{"formula": "(112̄0) CdMg₂O₄Zn surface", "sg": "R3m", "case": "7.8 Å thick film", "xc": "PBE+D3(BJ)", "ionization energy [eV]": 5.67}
{"formula": "(101̄0) C₂VZr surface", "sg": "R3̄m", "case": "5.4 Å thick film", "xc": "MACE-MPA-0 (machine-learned potential)", "surface energy [J/m2]": 2.84}